crystal; symmetry; case; functional; remark; highest Γ-point phonon frequency [cm^-1]
GdCsTe2; P63/mmc, no. 194; -; MACE-MPA-0 (machine-learned potential); without LO-TO splitting; 142
CoIrLu2; P4/mmm, no. 123; -; PET-OMat-S (machine-learned potential); without LO-TO splitting; 162
Si5Ge6C; P3m1; -; PET-OMAD-S (machine-learned potential); without LO-TO splitting; 616
NbLu3O7; Pnma, no. 62; -; r²SCAN; without LO-TO splitting; 916
C6H16Al2Cl4N2; P-1, no. 2; pressurized to 1.5 GPa; PET-OMAD-S+D3(BJ) (machine-learned potential); without LO-TO splitting; 3064
Cu2MgSiSSe3; Cm, no. 8; -; GGA-PBEsol; without LO-TO splitting; 457
Ni3MnFe; Imm2, no. 44; -; PET-OMat-S (machine-learned potential); without LO-TO splitting; 264
Zr2N2O; I4/mmm, no. 139; ε_biax = +1% in the (100) plane; GGA-PBEsol; without LO-TO splitting; 737
Pt4CdCa2Ge3; P-4m2, no. 115; -; MACE-MPA-0 (machine-learned potential); without LO-TO splitting; 226
IrTi5; C2/m, no. 12; -; PET-MAD-S 1.6 (machine-learned potential); without LO-TO splitting; 287
Cd2Sn2PbTe5; I4mm, no. 107; -; PET-OMat-S (machine-learned potential); without LO-TO splitting; 117
Mn8Cr; I4/mmm, no. 139; -; PET-OMat-S (machine-learned potential); without LO-TO splitting; 276
Nb2Ta5; I4/mmm, no. 139; -; PET-OMAD-S (machine-learned potential); without LO-TO splitting; 191
MgCu3; Pmmn; -; PET-MAD-S 1.6 (machine-learned potential); without LO-TO splitting; 305
Al3Ni2Co3Ti2; P4mm, no. 99; -; PET-OMat-S (machine-learned potential); without LO-TO splitting; 358
Co5Nb3Ti2; P4/mmm, no. 123; -; PET-OMat-S (machine-learned potential); without LO-TO splitting; 277
Pt2Co3Mo3; Pmm2, no. 25; -; SevenNet-l3i5 (machine-learned potential); without LO-TO splitting; 256
Mo2PtCo5; Amm2; -; MACE-MPA-0 (machine-learned potential); without LO-TO splitting; 240
V3Mn4Si; Pmmm; -; MACE-MPA-0 (machine-learned potential); without LO-TO splitting; 315
Cu2Hf2GeSiAs2; P-4m2, no. 115; -; GGA-PBEsol; without LO-TO splitting; 297
Hf2VSe6; P-31m, no. 162; -; rVV10; without LO-TO splitting; 229
V2FeSi2; P4/mbm, no. 127; -; PET-OMat-S (machine-learned potential); "doubtful: it relaxed to a cell whose proportions differ from the given one's by over 8%; without LO-TO splitting"; 482
C2H2N2S2; Pbca, no. 61; pressurized to 3 GPa; CHGNet 0.3.0+D3(BJ) (machine-learned potential); without LO-TO splitting; 2964
Pt12Mo; Im-3, no. 204; -; PET-OMat-S (machine-learned potential); without LO-TO splitting; 210